Computed values

| compound | method | remark | result |
|---|---|---|---|
| one Ru atom on free-standing monolayer 1H-WS2 with two neighbouring S vacancies in the upper face | HSE06+rVV10 on r2SCAN+rVV10 geometries | not checked against measurements; assumes that the spin changes freely | Eb(top→bottom) through the sheet, referenced to the landing site 3.67 eV; activation energy for passing through the sheet from below, starting from the landing site 1.23 eV |
| one Pb atom on free-standing monolayer 1H-MoS2 with a vacancy of one Mo and three of its S neighbours (cut from the upper face) | RPBE on r2SCAN+rVV10 geometries | not checked against measurements; leaving the opening costs more | Eb(top→bottom) through the sheet, referenced to the landing site 1.63 eV; activation energy for passing through the sheet from below, starting from the landing site 1.78 eV |
| Fe adatom on freestanding h-BN monolayer with one B vacancy and 3 O substituents on its rim | r2SCAN+rVV10 | not checked against measurements; assumes that the spin changes freely | cross-layer diffusion barrier starting at the landing site 2.16 eV |
| single V atom on freestanding graphene with a divacancy reconstructed into three pentagons and three heptagons | rev-vdW-DF2 on r2SCAN+rVV10 geometries | not checked against measurements; assumes that the spin changes freely | cross-layer diffusion barrier starting at the landing site 2.65 eV |
| one Na atom on free-standing monolayer 1H-MoSe2 with two neighbouring empty Se columns | rev-vdW-DF2 on r2SCAN+rVV10 geometries | not checked against measurements | cross-layer diffusion barrier starting at the landing site 2.24 eV |
| one Mg atom on free-standing pristine hexagonal bilayer SiO2 | RPBE on r2SCAN+rVV10 geometries | not checked against measurements | cross-layer diffusion barrier starting at the landing site 1.79 eV |
| 1T-PtSe2 monolayer, free-standing, with one top-side Se point vacancy and one Ru atom | rev-vdW-DF2 on r2SCAN+rVV10 geometries | not checked against measurements; the top is a crossing of two electronic states | Eb(top→bottom) through the sheet, referenced to the landing site 2.40 eV |
| single Li atom on freestanding h-BN monolayer with a 21.8° tilt grain boundary of pentagon-heptagon (5-7) pairs containing N-N bonds | r2SCAN+rVV10 | not checked against measurements; from below, a trap on the path costs more to leave | Eb(top→bottom) through the sheet, referenced to the landing site 1.39 eV; activation energy for passing through the sheet from below, starting from the landing site 1.44 eV |
| single Rh atom on freestanding graphene containing a C monovacancy at 2% biaxial tension | RPBE on r2SCAN+rVV10 geometries | not checked against measurements; leaving the opening costs more | cross-layer diffusion barrier starting at the landing site 3.21 eV |
| one tin atom on a suspended hexagonal BN single layer with a four-atom nanopore centred on a missing B site, its three neighbours also missing | rev-vdW-DF2 on r2SCAN+rVV10 geometries | not checked against measurements; a trap on the path costs more to leave; assumes that the spin changes freely | cross-layer diffusion barrier starting at the landing site 1.46 eV |
| one Zn atom on free-standing pristine monolayer 1H-WS2 | rev-vdW-DF2 on r2SCAN+rVV10 geometries | not checked against measurements | cross-layer diffusion barrier starting at the landing site 6.76 eV |
| one Na atom on a free-standing trigonal-prismatic (1H) WS2 monolayer with two adjacent S top-bottom pairs missing | rev-vdW-DF2 on r2SCAN+rVV10 geometries | not checked against measurements | cross-layer diffusion barrier starting at the landing site 4.92 eV |
| isolated Rh atom on defective free-standing ML 1H-MoSe2 (one V_Se, upper Se sublayer) | r2SCAN+rVV10 | not checked against measurements | Eb(top→bottom) through the sheet, referenced to the landing site 3.29 eV; activation energy for passing through the sheet from below, starting from the landing site 1.21 eV |
| one Li atom on suspended single-layer 1T-ZrS2 with a closest-spaced pair of V_S, one per face | RPBE on r2SCAN+rVV10 geometries | not checked against measurements; the empty opening is metastable; assumes that the spin changes freely | cross-layer diffusion barrier starting at the landing site 1.47 eV |
| one Au atom on free-standing single-layer 1H-MoS2 with a lone substitutional Nb on one Mo position | HSE06+rVV10 on r2SCAN+rVV10 geometries | not checked against measurements | cross-layer diffusion barrier starting at the landing site 5.92 eV |
| one Na atom on a free-standing graphene membrane from which one C atom has been removed | HSE06+rVV10 on r2SCAN+rVV10 geometries | not checked against measurements | cross-layer diffusion barrier starting at the landing site 5.94 eV |
| Sb single atom on pristine 1T-phase PtS2 monolayer, free-standing | HSE06+rVV10 on r2SCAN+rVV10 geometries | not checked against measurements | cross-layer diffusion barrier starting at the landing site 3.06 eV |
| single Mg atom on freestanding h-BN monolayer with a 21.8° tilt grain boundary of pentagon-heptagon (5-7) pairs containing N-N bonds | rev-vdW-DF2 on r2SCAN+rVV10 geometries | not checked against measurements; the highest hop lies on one face, not in the crossing | Eb(top→bottom) through the sheet, referenced to the landing site 1.83 eV; activation energy for passing through the sheet from below, starting from the landing site 1.78 eV |
| 1T-TiS2 monolayer, free-standing, with one top-side S point vacancy and one Fe atom | RPBE on r2SCAN+rVV10 geometries | not checked against measurements | Eb(top→bottom) through the sheet, referenced to the landing site 1.20 eV; activation energy for passing through the sheet from below, starting from the landing site 1.73 eV |
| Bi single atom on pristine 1T-phase SnS2 monolayer, free-standing | HSE06+rVV10 on r2SCAN+rVV10 geometries | not checked against measurements | cross-layer diffusion barrier starting at the landing site 3.47 eV; trans-sheet penetration energy barrier measured from the deepest adsorption or binding site 3.81 eV |
| single Pd atom on free-standing ML 1H-MoS2 with an in-plane S divacancy, both vacancies in the top face at adjacent sites | HSE06+rVV10 on r2SCAN+rVV10 geometries | not checked against measurements | Eb(top→bottom) through the sheet, referenced to the landing site 4.50 eV; activation energy for passing through the sheet from below, starting from the landing site 2.69 eV |
| one Mo atom on free-standing monolayer 1H-WSe2 with two neighbouring empty Se columns | HSE06+rVV10 on r2SCAN+rVV10 geometries | not checked against measurements; leaving the opening costs more | cross-layer diffusion barrier starting at the landing site 1.18 eV |
| one Sn atom on free-standing graphene with a six-atom hole (one ring) whose 6 rim atoms each carry one H | HSE06+rVV10 on r2SCAN+rVV10 geometries | not checked against measurements | cross-layer diffusion barrier starting at the landing site 1.82 eV |
| single Cr atom on freestanding graphene containing a C monovacancy at 4% biaxial tension | RPBE on r2SCAN+rVV10 geometries | not checked against measurements; leaving the opening costs more | cross-layer diffusion barrier starting at the landing site 1.94 eV |